Crystal  System  Method  Remark  Result
gas-phase reaction SiI4 + HF → SiFI3 + HI  -  r²SCAN-D4//PBE0-D3(BJ)  not checked against measurements; the barrier from the reactants' complex may be much higher  one-step enthalpic barrier at 298 K, measured from the isolated reactants 108.9 kJ mol⁻¹
gas-phase reaction BMe2(OiPr) → BHMe2 + Me2CO  -  ωB97M(2)//PBE0-D3(BJ)  not checked against measurements  H$_{TS}$ − H$_{reactants}$ at 298 K, single step 205.9 kJ mol⁻¹
gas-phase reaction BH2(NEt2) → BH2(NHEt) + C2H4  -  ωB97M-V//PBE0-D3(BJ)  not checked against measurements  H$_{TS}$ − H$_{reactants}$ at 298 K, single step 361.6 kJ mol⁻¹; G$_{TS}$ − G$_{reactants}$ at 298 K and 1 bar, single step 357 kJ mol⁻¹; G$_{TS}$ − G$_{reactants}$ at 500 K and 1 bar, single step 353 kJ mol⁻¹; G$_{TS}$ − G$_{reactants}$ at 700 K and 1 bar, single step 349 kJ mol⁻¹
gas-phase reaction HfCpCl3 + HOSiH2OSiH2OH → Hf(OSiH2OSiH2OH)CpCl2 + HCl  path: proton relay through the neighboring OH; second reactant: a molecular model of a pair of neighbouring silanols; surface modeled: silica  r²SCAN-D4//ωB97X-D3(BJ)  not checked against measurements; the direct proton transfer may be lower  enthalpy of activation at 298 K (singlet pathway, from separated reactants) -12.1 kJ mol⁻¹
gas-phase reaction Hf(CH3)2Cp2 → Hf(CH2)Cp2 + CH4  -  ωB97M(2)//PBE0-D3(BJ)  the same calculation in ωB97M-V missed its lab check on main-group barriers  transition-state enthalpy relative to reactants at 298 K, one step 173.6 kJ mol⁻¹
gas-phase reaction ZnH(NMe2) → ZnH2 + MeN=CH2  -  ωB97M-V//PBE0-D3(BJ)  not checked against measurements  H$_{TS}$ − H$_{reactants}$ at 298 K, single step 173.3 kJ mol⁻¹; G$_{TS}$ − G$_{reactants}$ at 298 K and 1 bar, single step 172 kJ mol⁻¹; G$_{TS}$ − G$_{reactants}$ at 500 K and 1 bar, single step 171 kJ mol⁻¹; G$_{TS}$ − G$_{reactants}$ at 700 K and 1 bar, single step 169 kJ mol⁻¹
gas-phase reaction HfCpCl3 + SiF(OH)(OSiH3)2 → Hf(OSiF(OSiH3)2)Cl3 + CpH  second reactant: a molecular model of a silanol beside a fluoride; surface modeled: silica  PW6B95-D3(BJ)//ωB97X-D3(BJ)  not checked against measurements; another of the model's groups binds in the highest saddle, which may lie too low  enthalpy of activation at 298 K (singlet pathway, from separated reactants) 48.8 kJ mol⁻¹
the gas-phase reaction SiHF3 → SiF2 + HF  -  CCSD(T)//PBE0-D3(BJ)  the same calculation in ωB97M-V missed its lab check on main-group barriers  transition-state enthalpy relative to reactants at 298 K, one step 374.3 kJ mol⁻¹
gas-phase reaction ZnMe(NMe2) → ZnHMe + MeN=CH2  -  ωB97M-V//PBE0-D3(BJ)  not checked against measurements  H$_{TS}$ − H$_{reactants}$ at 298 K, single step 176.7 kJ mol⁻¹; G$_{TS}$ − G$_{reactants}$ at 298 K and 1 bar, single step 176 kJ mol⁻¹; G$_{TS}$ − G$_{reactants}$ at 500 K and 1 bar, single step 175 kJ mol⁻¹; G$_{TS}$ − G$_{reactants}$ at 700 K and 1 bar, single step 175 kJ mol⁻¹
gas-phase reaction Al(OiPr)3 + H2O → Al(OH)(OiPr)2 + iPrOH  -  CCSD(T)//PBE0-D3(BJ)  not checked against measurements; the saddle lies below the separated products; the reactants first form a complex; the barrier from the reactants' complex may be much higher  one-step enthalpic barrier at 298 K, measured from the isolated reactants -57.8 kJ mol⁻¹
gas-phase reaction Mg(NHMe)2 → MgH(NHMe) + HN=CH2  -  ωB97M-V//PBE0-D3(BJ)  not checked against measurements; the saddle lies below the separated products  H$_{TS}$ − H$_{reactants}$ at 298 K, single step 132.1 kJ mol⁻¹; G$_{TS}$ − G$_{reactants}$ at 298 K and 1 bar, single step 135 kJ mol⁻¹; G$_{TS}$ − G$_{reactants}$ at 500 K and 1 bar, single step 137 kJ mol⁻¹; G$_{TS}$ − G$_{reactants}$ at 700 K and 1 bar, single step 138 kJ mol⁻¹
gas-phase reaction Al(acac)Cl2 → Al(CH3)Cl2 + CH3C(O)CHCO  acac: acetylacetonate  ωB97M-V//PBE0-D3(BJ)  this method missed its lab check on main-group barriers; the saddle lies below the separated products; a bond opens before this saddle, over an unknown barrier  transition-state enthalpy relative to reactants at 298 K, one step 285.2 kJ mol⁻¹